DFT results

gas-phase dissociation MgCp2(NH3) → MgCp2 + NH3 by ωB97M-V//ωB97X-D3(BJ) (remark: not checked against measurements) => bond dissociation energy at 0 K 0.37 eV
Cl atom loss from gaseous YCl2(NiPr2) to form YCl(NiPr2) by PBE0-D3(BJ)//ωB97X-D3(BJ) (remark: not checked against measurements) => bond dissociation energy at 0 K 5.40 eV